At the r2SCAN ΔSCF on r2SCAN+rVV10 geometries level, a C atom (bonded to 2 H, C and S) of intact adsorbed BuSH on monoclinic HfO2 (-111) surface after fluorination (18.3 × 10¹⁴ F atoms/cm²) (coverage 0.76 per nm²) (remark: not checked against measurements; the surface is metastable, as it has a lower form; a bond of the surface opens) shows a core-level C 1s binding-energy shift (relative to C bonded to 2 H, C and S in gaseous BuSH) of -0.02 eV, an initial-state part of the C 1s shift (relative to C bonded to 2 H, C and S in gaseous BuSH) of 1.14 eV and a final-state (screening) part of the C 1s shift (relative to C bonded to 2 H, C and S in gaseous BuSH) of -1.16 eV.
At the r2SCAN ΔSCF on r2SCAN+rVV10 geometries level, a C atom (in C12H28HfO4; bonded to H, O and 2 C; C-O 1.48 Å, C-C 1.51 Å) of reacted Hf(OiPr)4 (split into C9H21HfO3 (on O) and C3H7O (on Si)) on amorphous SiO2 bearing 4.1 OH groups per square nanometer (coverage 0.34 per nm²) (remark: not checked against measurements; one small patch, and a learned potential made the glass; the surface is metastable, as it has a lower form; other products may be lower) shows a core-level C 1s binding-energy shift (relative to C bonded to H, O and 2 C in gaseous Hf(OiPr)4) of 0.37 eV, an initial-state part of the C 1s shift (relative to C bonded to H, O and 2 C in gaseous Hf(OiPr)4) of 0.95 eV and a final-state (screening) part of the C 1s shift (relative to C bonded to H, O and 2 C in gaseous Hf(OiPr)4) of -0.58 eV.
At the HSE06 ΔSCF on r2SCAN+rVV10 geometries level, a C atom (bonded to 2 O and C, and to O of the surface) of intact adsorbed CF3COOH on pristine (-111) facet of m-ZrO2 (coverage 0.75 per nm²) (remark: not checked against measurements; at best metastable, as a reacted form is lower; a bond of the surface opens) shows a C 1s binding energy minus that of C bonded to 2 O and C in gaseous CF3COOH of -1.80 eV.